Computed values

A neutral vacant calcium site (Vac$_{Ca}$) in CaAu$_7$ (No. 225) (32-atom supercell) was studied in MS-B86bl, where its density of states within about 0.4 eV of the Fermi level equals 0.350 states/eV per atom. A neutral Sb vacancy in Sr2ZnNSb (P21/m) (30-atom cell, from the pure elements) was studied in TM (remark: doubtful: it includes the strain energy of another functional's geometry), where its formation energy equals 3.42 eV. the (100) InGa$_3$Al$_2$P$_6$ surface (No. 5) (5.9 Å thin film) was studied in GGA-PBEsol, where its ionization potential equals 5.58 eV. Within PBEsol+DMFT, a neutral lithium interstitial (Li$_{i}$) in Na$_2$Te$_3$Mo$_3$O$_{16}$ (No. 5) (24-atom supercell) is found to have a largest lasting moment of a d shell in the paramagnet of 0.710 μB and a largest instantaneous moment of a d shell of 1.636 μB.